Computed values

compound	case	method	remark	result
ScAl₃N₄ (010) [wurtzite (11-20)]/monoclinic HfZrO₄ (102̄) [ferroelectric hafnia (210)] interface	-	r2SCAN+rVV10 with HSE06 band edges	-	valence offset (film less substrate) 1.39 eV; conduction offset (film less substrate) 0.71 eV
Sn in place of Si at the interface of C49-TiSi2(021) on Si(110)	0.6×10¹⁴ per cm²	DFT (r2SCAN)	an idealized interface; this method failed its lab check	shift of the electron barrier (doped less clean) -0.01 eV
Fe (110) deposited on Mg-terminated cubic perovskite-type KMgF₃ (001)	-	r2SCAN+rVV10 with HSE06 band edges	-	electron barrier 4.33 eV
CoGa (111) on hexagonal CdS (101̄0)	-	r2SCAN+rVV10	-	shortest distance across 2.14 Å; interface dipole -0.47 eV
Pd3P on InAlAs2(001)	-	DFT (r2SCAN)	-	interface energy 0.54 J/m²
Os (0001) deposited on HfO₂ (100) (polar orthorhombic hafnia type)	-	r2SCAN+rVV10	-	spacing 1.84 Å
film of ZrCr₂ on GaAs (110)	-	DFT (r2SCAN)	-	interface energy -0.02 J/m²
interface of In₀.₃₁₂₅Ga₀.₆₈₇₅P with Al₀.₉₃₇₅Ga₀.₀₆₂₅As, coherently strained to (001)-oriented In₀.₃₁₂₅Ga₀.₆₈₇₅P	-	HSE06+SOC	-	electron barrier from the first layer into the second -0.272 eV; hole barrier from the first layer into the second -0.019 eV; computed first layer's gap 2.141 eV; computed second layer's gap 1.850 eV
film of IrTe₂ on AlN (0001)	-	DFT (r2SCAN)	-	interface energy 2.06 J/m²
AlAs (111)A/cubic CdS (111)B interface, fit 3	-	r2SCAN+rVV10	not checked against measurements	valence offset (film less substrate) 0.57 eV; conduction offset (film less substrate) 0.72 eV
crystalline AgW on top of a-Al₂O₃	-	DFT (r2SCAN)	a learned potential made the glass	work function of the parted electrode 4.038 eV; unrelaxed work of separation 1.834 J/m²
I4/mmm Ba2PbO4(001) on R-3m KPrS2(10-14)	-	r2SCAN+rVV10	-	work of separation 1.21 J/m²; shortest distance across 2.39 Å; interface dipole -1.85 eV
Pnnm OsAs2(101) on P4/nmm PrOCl(001)	-	r2SCAN+rVV10	-	work of separation 0.32 J/m²; shortest distance across 2.65 Å; interface dipole 0.54 eV
rhombohedral BaTiO₃ (112̄0) on Bi₂Te₃ (0001)	-	r2SCAN+rVV10	-	work of separation 0.33 J/m²; shortest distance across 3.20 Å; interface dipole -0.10 eV
single-layer HfS₂ on a Cd (0001) electrode	-	r2SCAN+rVV10	-	unrelaxed work of separation 0.481 J/m²; spacing 3.033 Å; work function of the contact 4.049 eV; change of vacuum level on adding the sheet 1.002 eV
single-layer α-In₂Se₃ (tetrahedral In down) on a Mo (111) electrode	-	r2SCAN+rVV10	the sheet didn't stay whole	unrelaxed work of separation 4.866 J/m²; spacing 1.344 Å; work function of the contact 4.135 eV; change of vacuum level on adding the sheet 1.296 eV